{"formula": "ZrGeO4", "sg": "Cmmm", "xc": "HSE06", "ΔEf [eV atom⁻¹]": -2.58}
{"formula": "HgCu₂SbSe₂S₂", "sg": "Fmm2", "case": "1 + 1 superlattice", "xc": "PBEsol", "ΔEf [eV atom⁻¹]": -0.15}